r²SCAN predicts that WFe4Ni (space group F-43m) has a shortest Fe–Fe distance of 2.33 Å, a shortest Fe–Ni distance of 2.73 Å and a shortest W–Fe distance of 2.73 Å. r2SCAN+rVV10 predicts that rhombohedral K₂SnTa₆Br₁₈ (space group R3̄, No. 148) has a calculated energy band gap of 1.47 eV. r²SCAN gives tetragonal Yb₂SnGe₂ (space group P4/mbm, No. 127) a volume of 23.2 Å^3/atom. r2SCAN+U gives trigonal FeGaRuO₆ (space group P3̄1c, No. 163) a Ru 4d PDOS per atom integrated over occupied states of 5.4, an E_F-referenced center of mass of the occupied Ru 4d partial DOS of -4.70 eV, an O 2p PDOS per atom integrated over occupied states of 4.9 and an E_F-referenced center of mass of the occupied O 2p partial DOS of -3.26 eV. r²SCAN predicts that Ca2InVO6 (space group P21/c) has an elastic constant C11 of 263 GPa, an elastic constant C12 of 130 GPa, an elastic constant C13 of 105 GPa, an elastic constant C22 of 287 GPa, an elastic constant C23 of 107 GPa and an elastic constant C33 of 290 GPa. r2SCAN+rVV10 gives triclinic C₁₁H₁₂CoN₂O₄ (space group P1̄, No. 2) a shortest N–H distance of 1.02 Å, a shortest H–C distance of 1.08 Å, a shortest C–O distance of 1.24 Å, a shortest N–C distance of 1.33 Å, a shortest C–C distance of 1.34 Å and a shortest Co–O distance of 1.99 Å. r2SCAN+rVV10 gives monoclinic Rb₂LaPmSe₄ (space group P2/m, No. 10) a m_e* of 0.62 m0. r2SCAN+U predicts that rhombohedral Ra₃Mn₂O₈ (space group R3̄m, No. 166) has an average Bader volume of Ra of 26.2 Å3, an average Bader volume of Mn of 7.6 Å3 and an average Bader volume of O of 15.3 Å3.